Calculated properties

When CmMnPO (space group P4/nmm) is calculated with r2SCAN, the net magnetisation is 0.00 μB per formula unit.

When Ag3CmS3 (space group R-3, No. 148) is calculated with r2SCAN, the net magnetisation is 0.00 μB per formula unit.

We ran r2SCAN+rVV10 on TlCm5Se8 (space group I-4) and found that its net magnetisation is 7 μB per formula unit and its magnetization is 0.23 T.

We ran r2SCAN+rVV10 on FrHgCmSe3 (space group Cmcm, No. 63) and found that its net magnetisation is 0.00 μB per formula unit.

We ran r2SCAN on CmSi3N5 (space group P212121) and found that its net magnetisation is 0.00 μB per formula unit.

We ran r2SCAN+U on CuCm2O4 (space group I4/mmm, No. 139) and found that its net magnetisation is 0.00 μB per formula unit.

When Cm(OH)2Br (space group P2_1/m, No. 11) is calculated with r2SCAN, the net magnetisation is 0.00 μB per formula unit.

When Rb5CmO4 (space group Pmmn) is calculated with r2SCAN+rVV10, the net magnetisation is 0.00 μB per formula unit.

We ran r2SCAN on Na2CmF6 (space group P-3, No. 147) and found that its net magnetisation is 6 μB per formula unit and its magnetization is 0.63 T.

We ran r2SCAN+rVV10 on CmH2I (space group R-3m, No. 166) and found that its net magnetisation is 0.00 μB per formula unit.

When CmZnAsO (space group P4/nmm, No. 129) is calculated with r2SCAN, the net magnetisation is 0.00 μB per formula unit.

We ran r2SCAN+rVV10 on BiCmBr6 (space group C2, No. 5) and found that its net magnetisation is 7 μB per formula unit and its magnetization is 0.29 T.